r2SCAN+rVV10 gives ZrCl4 adsorbed on a full inhibitor layer of aniline (bound by aniline → C6H6N* + ½ H2; 2.7 per nm²) on clean W(110) (1.48 nm² cell) (remark: not checked against measurements) a molecular ΔE_ads (negative for binding) of -0.80 eV.
HSE06-D3(BJ)//r2SCAN+rVV10 predicts that tricarbonyl(trimethylenemethane)ruthenium adsorbed on bare a-HfO2 (1.19 nm² cell) (remark: not checked against measurements; one patch of a glass that a learned potential made; the adsorbed molecule has a nearly broken bond) has a molecular ΔE_ads (negative for binding) of -1.22 eV.
r2SCAN+rVV10 predicts that (cyclopentadienyl)tris(dimethylamido)hafnium adsorbed on a full inhibitor layer of thiophene (bound by thiophene → C4H3S* + ½ H2; 4.7 per nm²), less one molecule per cell, on clean Cu(111) (1.48 nm² cell) (remark: not checked against measurements; the inhibitors move aside, over an unknown barrier) has a molecular ΔE_ads (negative for binding) of -0.85 eV.
rev-vdW-DF2//r2SCAN+rVV10 gives bis(ethylcyclopentadienyl)ruthenium adsorbed on a full inhibitor layer of chlorotrimethylsilane (bound by SiMe3Cl → SiC3H8Cl* + ½ H2; 2.5 per nm²) on clean Ru(0001) (1.57 nm² cell) (remark: not checked against measurements) a molecular ΔE_ads (negative for binding) of -0.58 eV.
rev-vdW-DF2//r2SCAN+rVV10 gives bis(ethylcyclopentadienyl)ruthenium adsorbed on a full inhibitor layer of acetic acid (bound by AcOH + OH* → C2H3O2* + H2O; 3.8 per nm²), less one molecule per cell, on disordered RuO2 layer on Ru(0001), with 3.8 OH per nm² (a model of ruthenium's native oxide) (1.57 nm² cell) (remark: not checked against measurements; a better pose may have been missed; its electronic state is in doubt; one patch of a glass that a learned potential made; the reference layer relaxed to a lower form) a molecular ΔE_ads (negative for binding) of -0.77 eV.
r2SCAN+rVV10 predicts that MoO2Cl2 adsorbed on a full inhibitor layer of trimethoxy(propyl)silane (bound by Si(nPr)(OMe)3 + H* → SiC5H13O2* + CH4O; 2.0 per nm²), less one molecule per cell, on OH-terminated a-WO3 (4.1 OH/nm²) as a model for tungsten native oxide (1.46 nm² cell) (remark: not checked against measurements; one patch of a glass that a learned potential made) has a molecular ΔE_ads (negative for binding) of -0.90 eV.
r2SCAN+rVV10 predicts that HfCl4 adsorbed on β-Si3N4(0001) with 6.0 Cl and 6.0 NH per nm² (1.50 nm² cell) (remark: not checked against measurements) has a molecular ΔE_ads (negative for binding) of -0.33 eV.
optB88-vdW//r2SCAN+rVV10 gives bis(ethylcyclopentadienyl)ruthenium adsorbed on a full inhibitor layer of CF3C2H4SH (bound by CF3C2H4SH → C3H4SF3* + ½ H2; 5.6 per nm²) on TiN (100), bare (1.78 nm² cell) (remark: not checked against measurements) a molecular ΔE_ads (negative for binding) of -0.94 eV.
HSE06-D3(BJ)//r2SCAN+rVV10 predicts that H2 adsorbed on hydroxylated monoclinic ZrO2(-111), with 4.5 bridging OH per nm², carrying the product of O-H* + Ru(cymene)(chd) → O-Ru(cymene)(chd·H)* (1.33 nm² cell) (remark: not checked against measurements) has a molecular ΔE_ads (negative for binding) of -0.14 eV.
optB88-vdW//r2SCAN+rVV10 predicts that H2 adsorbed on Ru(chd)(CO)3-dosed a-Al2O3, 7.2 OH/nm², i.e. Ru(chd)(CO)3 → Ru(chd)(CO)2* + CO (1.11 nm² cell) (remark: not checked against measurements; one patch of a glass that a learned potential made; the slab has a lower form) has a molecular ΔE_ads (negative for binding) of -0.13 eV.
optB88-vdW//r2SCAN+rVV10 gives tricarbonyl(trimethylenemethane)ruthenium adsorbed on a full inhibitor layer of 3-hexyne (bound by hexyne → C6H9* + ½ H2; 3.0 per nm²), less one molecule per cell, on bare Pt(111) (1.67 nm² cell) (remark: not checked against measurements; it binds more strongly between the inhibitors) a molecular ΔE_ads (negative for binding) of -0.15 eV.
rev-vdW-DF2//r2SCAN+rVV10 predicts that MoCl5 adsorbed on a full inhibitor layer of (dimethylamino)dimethyl(3,3,3-trifluoropropyl)silane (bound by SiMe2(C2H4CF3)(NMe2) → SiC7H15NF3* + ½ H2; 2.0 per nm²) on bare Mo(110) (1.54 nm² cell) (remark: not checked against measurements; the adsorbed precursor is ionized, so this holds only at about one per cell) has a molecular ΔE_ads (negative for binding) of -1.67 eV.
r2SCAN+rVV10 predicts that dicobalt hexacarbonyl tert-butylacetylene adsorbed on a full inhibitor layer of (dimethylamino)trimethylsilane (bound by SiMe3(NMe2) + H* → SiC3H9* + C2H7N; 2.8 per nm²) on OH-terminated amorphous SiO2 (4.1 OH nm⁻²) (1.45 nm² cell) (remark: not checked against measurements; one patch of a glass that a learned potential made; the slab has a lower form) has a molecular ΔE_ads (negative for binding) of -0.63 eV.
optB88-vdW//r2SCAN+rVV10 predicts that Mo(CO)6 adsorbed on θ-TaN(0001), with a full layer of NH in the places of the next N (0.89 nm² cell) (remark: not checked against measurements; its electronic state is in doubt) has a molecular ΔE_ads (negative for binding) of -0.52 eV.
rev-vdW-DF2//r2SCAN+rVV10 gives bis(ethylcyclopentadienyl)ruthenium adsorbed on OH-terminated hexagonal La2O3(0001) at a coverage of 10.0 OH nm⁻² (1.20 nm² cell) (remark: not checked against measurements; the slab has a lower form; the surface has many forms, and lower ones may exist) a molecular ΔE_ads (negative for binding) of -0.81 eV.
optB88-vdW//r2SCAN+rVV10 gives HfCl4 adsorbed on H-passivated Si(110) with a single H bonded to every outermost Si atom (1.25 nm² cell) (remark: not checked against measurements) a molecular ΔE_ads (negative for binding) of -0.50 eV.
HSE06-D3(BJ)//r2SCAN+rVV10 gives MoCl5 adsorbed on a full inhibitor layer of butylphosphonic acid (bound by BuPO3H2 → PC4H10O3* + H*; 2.8 per nm²), less one molecule per cell, on wz-CoO(0001) with 5.7 bridging OH nm⁻², as a model of the native oxide on cobalt (1.40 nm² cell) (remark: not checked against measurements; includes a rearrangement of the surface; its electronic state is in doubt) a molecular ΔE_ads (negative for binding) of -1.82 eV.
HSE06-D3(BJ)//r2SCAN+rVV10 predicts that H2 adsorbed on amorphous MoO3 with 4.1 OH per nm² (a model of molybdenum's native oxide), carrying the product of O-H* + Ru(EtCp)2 → O-Ru(EtCp)* + EtCpH (1.46 nm² cell) (remark: not checked against measurements; one patch of a glass that a learned potential made; the reference surface relaxed to a lower form) has a molecular ΔE_ads (negative for binding) of -0.12 eV.
rev-vdW-DF2//r2SCAN+rVV10 gives H2 adsorbed on a-Ta2O5/O-Mo(PhEt)(PhEt·H)* with 4.7 OH nm⁻², formed via O-H* + Mo(PhEt)2 → O-Mo(PhEt)(PhEt·H)* (1.27 nm² cell) (remark: not checked against measurements; includes a rearrangement of the surface; one patch of a glass that a learned potential made; the precursor's own reaction is doubtful; the slab has a lower form) a molecular ΔE_ads (negative for binding) of -0.31 eV.
optB88-vdW//r2SCAN+rVV10 gives H2 adsorbed on Cu2O(100) with 5.6 bridging OH per nm² (a model of copper's native oxide), carrying the product of Ru(chd)(CO)3 → Ru(chd)(CO)2* + CO (1.43 nm² cell) (remark: not checked against measurements) a molecular ΔE_ads (negative for binding) of -0.11 eV.
rev-vdW-DF2//r2SCAN+rVV10 predicts that bis(cyclopentadienyl)ruthenium adsorbed on (0001) facet of wurtzite-type ZnO bearing 5.6 bridging hydroxyl (OH) groups per square nanometer (1.08 nm² cell) (remark: not checked against measurements; the polar slab has an unscreened field) has a molecular ΔE_ads (negative for binding) of -0.57 eV.